Calculations on the (001) surface of tricopper silicide (I4/mmm, no. 139) (terminated by 2 Cu, with CuSi beneath) with r²SCAN yield a workfunction of 4.6 eV.
With r²SCAN, we obtain for the (011) surface of Y2Ru2In (Immm, no. 71) (In-terminated, with YRu beneath) a workfunction of 4.1 eV.
With r²SCAN, we obtain for the (10-10) surface of HfIrSn (P-62m) (ending in Hf over Ir) a workfunction of 4.1 eV.
With r²SCAN, we obtain for the (100) surface of ErPdP (Pnma) (ending in Er over Pd) a workfunction of 2.7 eV.
Calculations on the (001) surface of Ba2FeNi2N2 (Cmce, no. 64) (terminated by a half-occupied layer of Fe, with Ba beneath) with r²SCAN yield a workfunction of 2.3 eV.
Calculations on the (111) surface of Heusler Ru2MnGa (terminated by a half-occupied layer of Ru, with Mn beneath) with r²SCAN yield a workfunction of 4.3 eV.
With r²SCAN, we obtain for the (111) surface of MnInCr4S8 (F-43m, no. 216) (Cr-terminated, with In beneath) a workfunction of 3.9 eV.
With r²SCAN, we obtain for the (001) surface of Ru2Si (C2/m, no. 12) (Ru-terminated, with Ru and Si beneath) a workfunction of 4.6 eV.
With r²SCAN, we obtain for the (111) surface of rock-salt neodymium phosphide (terminated by a half-occupied layer of P, with Nd beneath) a workfunction of 5.1 eV.
With r²SCAN, we obtain for the (001) surface of TiNiSi-type LaPtSn (Pnma) (ending in La over PtSn) a workfunction of 2.9 eV.
With r²SCAN, we obtain for the (001) surface of SrPt2Al2 (I4/mmm, no. 139) (Pt-terminated, with 2 Al beneath) a workfunction of 4.4 eV.
With r²SCAN, we obtain for the (100) surface of CaTaRh2 (P4/mmm, no. 123) (CaTa-terminated, with 2 Rh beneath) a workfunction of 2.9 eV.
With r²SCAN, we obtain for the (100) surface of Ni3S4 (Fd-3m) (ending in Ni2S4 over Ni) a workfunction of 5.6 eV.
Calculations on the (100) surface of CaLaBi6 (P4/mmm, no. 123) (CaLaBi2-terminated, with 4 Bi beneath) with r2SCAN+rVV10 yield a workfunction of 3.6 eV.
With r²SCAN, we obtain for the (001) surface of Ag3AuF8 (C222, no. 21) (terminated by a half-occupied layer of AgF2, with Ag beneath) a workfunction of 6.9 eV.
Calculations on the (001) surface of LaNi2Si2 (I4/mmm, no. 139) (La-terminated, with Si beneath) with r²SCAN yield a workfunction of 2.4 eV.
Calculations on the (110) surface of Pt7Cu (Fm-3m) (ending in 4 Pt over Pt3Cu) with r²SCAN yield a workfunction of 5.1 eV.
With r²SCAN, we obtain for the (001) surface of Sc2Mg2Ag2AuZn (P-4m2, no. 115) (ScMg-terminated, with AgZn beneath) a workfunction of 3.5 eV.
Calculations on the (010) surface of Ho3CrB7 (Cmcm, no. 63) (terminated by 2 B, with 2 Ho beneath) with r²SCAN yield a workfunction of 3.6 eV.
Calculations on the (001) surface of Zr2Cr3Mn (C2/m) (ending in Zr over Mn) with r²SCAN yield a workfunction of 3.8 eV.
Calculations on the (103) surface of Nb3Au2 (I4/mmm, no. 139) (Nb-terminated, with Nb and Au beneath) with r²SCAN yield a workfunction of 3.7 eV.
Calculations on the (101) surface of layered perovskite Sr2RuO4 (I4/mmm) (ending in O over Sr) with r²SCAN yield a workfunction of 3.7 eV.
With r²SCAN, we obtain for the (10-10) surface of β-molybdenum disilicide (terminated by a half-occupied layer of Si, with Si beneath) a workfunction of 4.7 eV. In experiments on MoSi2 (I4/mmm), the work function is 4.73 eV.
With r²SCAN, we obtain for the (10-10) surface of La3NiIr2Zn3 (P-62m, no. 189) (Ir-terminated, with La beneath) a workfunction of 3.1 eV.
Calculations on the (101) surface of SrPtAuSn2 (P4/nmm, no. 129) (terminated by a half-occupied layer of Sr, with AuSn beneath) with r²SCAN yield a workfunction of 3.0 eV.
Calculations on the (11-20) surface of Co4GaGe3 (R3) (ending in Ge over CoGe) with r²SCAN yield a workfunction of 4.8 eV.
With r²SCAN, we obtain for the (103) surface of LuFe2Si2 (I4/mmm, no. 139) (Fe-terminated, with Si beneath) a workfunction of 4.1 eV.
Calculations on the (111) surface of LaNi2Al3 (Cmcm, no. 63) (NiAl2-terminated, with Al beneath) with r²SCAN yield a workfunction of 4.4 eV.
Calculations on the (010) surface of Sr3Rh8B6 (Fmmm, no. 69) (terminated by 3 B, with 6 Rh beneath) with r²SCAN yield a workfunction of 5.4 eV.
Calculations on the (010) surface of Ca6Ag3Ge5 (Cm, no. 8) (Ca6Ag3Ge5-terminated, with Ca6Ag3Ge5 beneath) with r²SCAN yield a workfunction of 3.5 eV.
With r²SCAN, we obtain for the (011) surface of Cs5Cd2Tl11 (Amm2, no. 38) (terminated by a half-occupied layer of Cs, with Cs and Tl beneath) a workfunction of 1.5 eV.
With r²SCAN, we obtain for the (101) surface of Ba11In6O3 (I4/mcm, no. 140) (terminated by 2 Ba, with Ba and In beneath) a workfunction of 2.3 eV.